| Compound | Space group | Case | Theory | Remark | Result |
|---|---|---|---|---|---|
| α-Al2O3 | R-3c | Ru on Al's site, charge +1, spin 1, about C1 symmetry, nucleus: O with 3 Al at 1.86 to 2.02 Å and 1 Ru at 1.95 Å, 1.95 Å from the atom with the most spin | DD-PBE0 on HSE06 geometries | - | a_iso(¹⁷O) -2.88 MHz; ¹⁷O anisotropic hfi parameter (A∥ − a)/2 3.95 MHz; spin density integrated over the atom's Voronoi cell 0.075 electrons |
| monoclinic HfO2 | P21/c | La on Hf's site next to Y on Hf's site, charge -1, spin 1/2, about C1 symmetry, nucleus: O with 3 Hf at 2.13 to 2.21 Å and 1 La at 2.43 Å, 4.44 Å from the atom with the most spin | r²SCAN on HSE06 geometries | this charge is never the stable one; in a test radical the isotropic part was over 25% off the all-electron value | a_iso(¹⁷O) -4.45 MHz; ¹⁷O anisotropic hfi parameter (A∥ − a)/2 -3.19 MHz |
| monoclinic zirconia | P2_1/c, monoclinic | pair made of fluorine in an interstitial position and a niobium dopant on a zirconium site, charge -2, spin 1, about C1 symmetry, nucleus: O with 2 Zr at 2.01 to 2.03 Å and 1 Nb at 2.10 Å, 2.1 Å from the atom with the most spin | DD-PBE0 on HSE06 geometries | - | a_iso(¹⁷O) 3.29 MHz; ¹⁷O anisotropic hfi parameter (A∥ − a)/2 1.20 MHz; spin density integrated over the atom's Voronoi cell 0.061 electrons |